First-principles data

Ga$_3$NSb$_2$ in F222 was studied in optB88-vdW, where its density of states within about 0.4 eV of the Fermi level equals 0.257 states/eV per atom.

Within hybrid DFT (HSE06), ordered Cd$_{0.5}$Hg$_{0.5}$Se in P4/mmm is found to have a density of states within about 0.4 eV of the Fermi level of 0.237 states/eV per atom and a highest zone-centre vibration of the computed cell of 154.1 cm⁻¹.

Si$_2$Te$_3$ in P$\bar{3}$1m was studied in hybrid DFT (HSE06), where its density of states within about 0.4 eV of the Fermi level equals 0.265 states/eV per atom.

Ir$_3$Fe in P6$_3$/mmc was studied in DFT (r2SCAN) (remark: not the ground state), where its density of states within about 0.4 eV of the Fermi level equals 0.903 states/eV per atom, its spin polarisation near the Fermi level equals 40.30 %, its highest zone-centre vibration of the computed cell equals 224.4 cm⁻¹ and its largest spin moment on one atom equals 3.163 μB.

Within SOGGA11, NiPtCo$_2$Cu$_2$ in P4/mmm is found to have a density of states within about 0.4 eV of the Fermi level of 1.350 states/eV per atom, a spin polarisation near the Fermi level of -55.65 % and a largest spin moment on one atom of 1.743 μB.

Sn$_4$GeSe$_6$ in C2/m was studied in DFT (PBEsol), where its density of states within about 0.4 eV of the Fermi level equals 0.395 states/eV per atom, its shear modulus (Hill average) equals 20.72 GPa, its Young's modulus (Hill average) equals 54.04 GPa, its highest zone-centre vibration of the computed cell equals 166.4 cm⁻¹, its energy of mixing from Sn5Se6 and Ge5Se6 in the C2/m structure equals 4.558 meV/atom and its Poisson's ratio (Hill average) equals 0.304.

Within r2SCAN+SOC, ordered Ba$_{0.5}$Ca$_{0.5}$CuAs$_{0.5}$P$_{0.5}$ in C2/m is found to have a density of states within about 0.4 eV of the Fermi level of 0.146 states/eV per atom.

ordered Ba$_{1.5}$Ca$_{0.5}$SnBi in Fmmm was studied in DFT (r2SCAN), where its density of states within about 0.4 eV of the Fermi level equals 0.479 states/eV per atom and its highest zone-centre vibration of the computed cell equals 130.7 cm⁻¹.

Within HSE06+D3(BJ), VNbTa$_2$S$_8$ in Pmm2 (remark: doubtful: the cell isn't fully relaxed) is found to have a density of states within about 0.4 eV of the Fermi level of 0.155 states/eV per atom, a spin polarisation near the Fermi level of -52.91 % and a largest spin moment on one atom of 1.461 μB.

Nb5VIn2 in I4/mmm was studied in DFT-LDA, where its density of states within about 0.4 eV of the Fermi level equals 0.663 states/eV per atom and its energy of mixing from Nb3In and V3In in the P4/mmm structure equals 37.32 meV/atom.

RuCoIr$_8$ in P4/m was studied in DFT (r2SCAN), where its density of states within about 0.4 eV of the Fermi level equals 0.994 states/eV per atom, its highest zone-centre vibration of the computed cell equals 218.9 cm⁻¹ and its energy of mixing from Ir4Co and Ir4Ru in the I4/m structure equals 36.78 meV/atom.

Within r2SCAN+SOC, Pb$_5$SnC$_2$ in I$\bar{4}$ is found to have a density of states within about 0.4 eV of the Fermi level of 0.214 states/eV per atom.